First-principles data

We ran DD-PBE0 on HSE06 geometries on N at an interstitial site (N$_\text{i}$) in wurtzite zinc monoxide (P6$_3$mc) (charge 0, spin 1/2, about Cs symmetry, nucleus: Zn with 1 N at 1.94 Å and 3 O at 1.97 to 1.99 Å, 1.94 Å from the atom with the most spin) and found that its ⁶⁷Zn quadrupolar coupling constant C$_Q$ is -12.9 MHz and its N↑ − N↓ in the atom's Voronoi cell is 0.010 electrons.
We ran PBEsol on HSE06 geometries on the C–Zn complex (C$_\text{O}$–Zn$_\text{Al}$) in α-aluminum(III) oxide (R$\bar{3}$c) (charge -1, spin 1, about C1 symmetry, nucleus: Zn with 4 O at 1.95 to 2.16 Å and 1 C at 2.14 Å, part of the defect, 2.14 Å from the atom with the most spin) and found that its ⁶⁷Zn quadrupolar coupling constant C$_Q$ is 12.8 MHz and its N↑ − N↓ in the atom's Voronoi cell is 0.101 electrons.